Simulation summary

At the DFT-r2SCAN level, CoScC [P42/mmc] shows a shear modulus of elasticity of 74.2 GPa, an elastic modulus of 191 GPa, a ν of 0.29, a calculated density of 4.93 g/cm^3, a bulk modulus (K) of 147 GPa and a universal anisotropic index of 1.5.